First-principles data

Task: estimate the r2SCAN+rVV10 result for one Sc atom on free-standing monolayer h-BN with a single N vacancy (where it lands from above).
Answer: Bader partial charge of scandium 0.91 e, Sc magnetic moment (Hirshfeld) 1.23 μ_B, net spin magnetization 2 μ_B and minimum Sc–B distance 2.30 angstrom

Task: estimate the r²SCAN result for Sc replacing Ru at the I2 fault, (0001) plane, in ruthenium in P6₃/mmc.
Answer: QTAIM charge of Sc in the site adjacent to the fault plane 1.53 e, distance between scandium and its closest atom, for Sc on the site nearest the fault plane 2.747 angstrom, net atomic charge of Sc from Bader analysis, far from the fault 1.49 e, Sc nearest-neighbour distance far from the fault plane 2.701 angstrom and relaxation volume far from the fault 5.0 Å³

Q: What does r²SCAN give for substitutional Sc solute on the Al site at the (0001) growth fault (I1) in aluminum nitride in P6₃mc (charge state 0)?
A: The QTAIM charge of Sc in the site adjacent to the fault plane is 1.88 e, the distance between scandium and its closest atom, for Sc on the site nearest the fault plane is 2.038 angstrom, the net atomic charge of Sc from Bader analysis, far from the fault is 1.88 e, the Sc nearest-neighbour distance far from the fault plane is 2.038 angstrom and the relaxation volume far from the fault is 7.1 Å³.

Q: What does r²SCAN give for Sc_i in amorphous InGaZnO₄ (charge state q = +3, lowest-energy site per supercell, averaged over supercells) (remark: a learned potential made the glass)?
A: The Bader partial charge of scandium is 2.12 e and the net spin magnetization is 0 μ_B.

Task: estimate the r2SCAN+rVV10 result for Sc (single atom) / free-standing pristine 1L 1H-WSe₂ (at its landing site).
Answer: Bader partial charge of scandium 0.91 e, Sc magnetic moment (Hirshfeld) 1.66 μ_B, net spin magnetization 3 μ_B, minimum Sc–Se distance 2.68 angstrom and minimum Sc–W distance 3.51 angstrom

Q: What does r²SCAN give for Hᵢ in cubic scandium oxide (charge state +1)?
A: The Bader charge of one Sc atom 3.4 Å from the defect center is 2.07 e, the Bader charge of one O atom 3.8 Å from the defect center is -1.37 e, the Bader charge of one Sc atom 3.9 Å from the defect center is 2.07 e, the Bader charge of one O atom 4.4 Å from the defect center is -1.37 e and the Bader charge of one O atom 5.4 Å from the defect center is -1.37 e.

Q: What does r²SCAN give for substitutional Sc on the Al site at the [001](110) unstable stacking fault in ruthenium aluminide in Pm-3m (remark: this method probably overstates the magnetism)?
A: The QTAIM charge of Sc in the site adjacent to the fault plane is 1.50 e, the distance between scandium and its closest atom, for Sc on the site nearest the fault plane is 2.499 angstrom, the net atomic charge of Sc from Bader analysis, far from the fault is 1.50 e and the Sc nearest-neighbour distance far from the fault plane is 2.653 angstrom.

Task: estimate the rev-vdW-DF2 result for single Sc atom on freestanding 1H-TaS₂ monolayer with one S vacancy in the top S layer (relaxed adsorption geometry, approach from above).
Answer: Bader partial charge of scandium 1.53 e, Sc magnetic moment (Hirshfeld) 0.00 μ_B, net spin magnetization 0 μ_B, minimum Sc–S distance 2.35 angstrom and minimum Sc–Ta distance 3.17 angstrom

Q: What does r2SCAN+rVV10 give for one Sc atom on free-standing monolayer 1T-ZrS2 with one S vacancy in the upper face (where it lands from below)?
A: The Bader partial charge of scandium is 1.61 e, the minimum Sc–S distance is 2.38 angstrom and the minimum Sc–Zr distance is 3.38 angstrom.

Task: estimate the r2SCAN on r2SCAN+rVV10 geometries result for a Sc atom (bonded to 15 C) of gaseous tris(cyclopentadienyl)scandium (ScCp3) (gas phase, single molecule).
Answer: ground-state QTAIM charge of Sc 1.79 e and Bader atomic charge q(Sc) in the core-hole final state, hole charge counted 1.62 e

Q: What does r²SCAN give for Sc on Ir's site at the intrinsic stacking fault on (111) in Ir in Fm-3m?
A: The QTAIM charge of Sc in the site adjacent to the fault plane is 1.60 e, the distance between scandium and its closest atom, for Sc on the site nearest the fault plane is 2.726 angstrom, the net atomic charge of Sc from Bader analysis, far from the fault is 1.60 e, the Sc nearest-neighbour distance far from the fault plane is 2.728 angstrom and the relaxation volume far from the fault is 3.0 Å³.

Task: estimate the r2SCAN+rVV10 result for one scandium atom on free-standing graphene with a double vacancy whose 4 edge atoms are replaced by oxygen (at its landing site).
Answer: Bader partial charge of scandium 1.92 e, minimum Sc–O distance 1.92 angstrom and minimum Sc–C distance 2.24 angstrom